Calculated properties

Crystal; Space group; System; Method; Remark; dNN(Cr–O) at q = +2 [Å]; Cr dopant offset from the lattice site at q = +2 [Å]; dNN(Cr–O) at q = +1 [Å]; Cr dopant offset from the lattice site at q = +1 [Å]; dNN(Cr–O) at q = 0 [Å]; Cr dopant offset from the lattice site at q = 0 [Å]
ZrPbO3; #55; substitutional Cr on the Zr site; DD-RSH-CAM; this charge state isn't settled; 1.59; 0.62; 1.57; 0.19; 1.73; 0.21